Computed values

Mg2Cd3Zn3O8 (Pm), neutral Mg interstitial, 32-atom cell, from the pure elements by DFT-HSE06 -> energy of formation 0.21 eV
In3CuAl3Ge2 (P-62m) by DFT-r2SCAN -> crystal density 6.074 g/cm³, average nearest-neighbor distance 2.675 Å, a-axis length 6.951 Å, unit cell dimension c 4.144 Å, average distance d_avg from In to the 11 nearest atoms 3.076 Å
rutile IrO2, Sc_Ir, 1 of 8 replaced by DFT-HSE06 (remark: doubtful: it includes the strain energy of another functional's geometry) -> ΔE_sub -6.47 eV
ordered ZrTa0.5Nb0.5Te4 (P-3m1), neutral Va_Te (site 3 of 4), 36-atom simulation cell, with respect to the elemental phases by optB88-vdW (remark: doubtful: it includes the strain energy of another functional's geometry) -> energy of formation 2.56 eV